First-principles data

r2SCAN+rVV10 predicts that an Ir monomer on Mg(0001) (remark: the adatom is metastable, as it's lower once it enters or rearranges the surface) has a distance to the nearest Mg atom (at its lowest site) of 2.44 Å, a height above the clean surface's outermost atom (at its lowest site) of 1.37 Å and a magnitude of its Hirshfeld spin moment (at its lowest site) of 0.00 μB.